DFT results

| crystal | symmetry | functional | theoretical band gap [eV] |
|---|---|---|---|
| K2NpSnS4 | P2/m | r2SCAN+rVV10 | 0.6 |